First-principles data

When an O vacancy near the interface of amorphous Al2O3 on amorphous InGaZn4O7 (0.2 Å into the amorphous InGaZn4O7 from interface 2, at a site bonded to 1 Al + 1 In + 1 Zn) is calculated with HISS (remark: one site in one model; a metastable level in HSE06; the same calculation in HSE06 missed its lab check), the Et − Ev (+1/0), a-InGaZn4O7 is 2.40 eV.
We ran HSE06 on an O vacancy with added 2 H near the interface of amorphous HfO2 on amorphous InGaZn4O7 (1.0 Å into the amorphous HfO2 from interface 1) (remark: one site in one model; a metastable level; this method missed its lab check) and found that its Et − Ev (+1/0), a-InGaZn4O7 is 1.19 eV.